Within r²SCAN, the Nb-Fe-Pd compound NbFe₄Pd (F4̄3m) is found to have a states at the Fermi level of 0.41 per eV per atom.
Within r²SCAN, the Sc-Ta-Ru compound Sc₄TaRu₅ (P4/mmm) is found to have a states at the Fermi level of 0.49 per eV per atom.
the Ag-Au compound AgAu₄ (Immm) was studied in r²SCAN, where its states at the Fermi level equals 0.25 per eV per atom.
Nb₂BeB (niobium beryllium boride) (Amm2) was studied in r²SCAN, where its states at the Fermi level equals 0.41 per eV per atom.